DFT results

* GeTe, Br_{Te} (2-fold site) in a sheet, site fraction 1/16: DFT-r2SCAN (remark: doubtful: it includes the strain energy of another functional's geometry) substitutional energy 0.0 eV
* Cu2GeS2Te in Imm2, P substituting for S, 1 in 10: DFT (LDA) (remark: doubtful: it includes the strain energy of another functional's geometry) substitutional energy 1.3 eV
* HgZn2O3 in Fdd2, Ga substituting for Zn (site 1 of 3), 1 in 8: SevenNet-0 (machine-learned potential) substitutional energy -1.1 eV
* tetragonal Ti₅Se₄ in I4/m, no. 87, Si_{Ti} (12-fold site), site fraction 1/15: SOGGA11 (remark: doubtful: it includes the strain energy of another functional's geometry) substitutional energy 1.5 eV
* trigonal TiWP₂ in P3̄m1, no. 164, Zr_{W}, site fraction 1/9: DFT-HSE06 substitutional energy -1.4 eV
* MnCo3PtNi3 in Pmm2, Pd substituting for Pt, 1 in 4: DFT (LDA) (remark: doubtful: it includes the strain energy of another functional's geometry) substitutional energy 0.5 eV
* cubic BaMoO₃, Sc_{Mo}, site fraction 1/8: DFT (LDA) (remark: doubtful: it includes the strain energy of another functional's geometry) substitutional energy -4.2 eV
* C15 NbCo₂, Ir_{Nb}, site fraction 1/8: OFR2 (remark: doubtful: it includes the strain energy of another functional's geometry) substitutional energy -0.5 eV
* Mg2Pd5Al in Pbam, Cd substituting for Mg, 1 in 8: DFT-PBEsol substitutional energy 0.9 eV
* L12 Pt3Sn in Pm-3m, Mo substituting for Sn, 1 in 8: optPBE-vdW substitutional energy 1.1 eV
* rhombohedral BiFeO₃ in R3c, no. 161, Sc_{Fe}, site fraction 1/8: DFT-HSE06 (remark: doubtful: it includes the strain energy of another functional's geometry) substitutional energy -4.7 eV
* La2Pd3ZnGe4 in C222, Sn substituting for Ge (site 2 of 3), 1 in 12: DFT-r2SCAN substitutional energy 0.2 eV
* orthorhombic YPt₂Ge₂ in Cmme, no. 67, Pb_{Ge} (4-fold site), site fraction 1/12: PET-MAD-S 1.6 (machine-learned potential) (remark: doubtful: it relaxed to a cell whose proportions differ from the given one's by over 8%) substitutional energy 1.2 eV
* Cu2ZnSnS4 in I-4, Si substituting for S, 1 in 16: DFT-r2SCAN substitutional energy 2.8 eV
* monoclinic In₅Al₂As₄Sb₃ in Cm, no. 8, Zn_{Al} (next to 3 As and 1 Sb), site fraction 1/6: MACE-MPA-0 (machine-learned potential) substitutional energy 0.1 eV
* rhombohedral La₄Ga₂Al in R3̄m, no. 166, Tl_{Ga}, site fraction 1/8: DFT-PBEsol substitutional energy 0.4 eV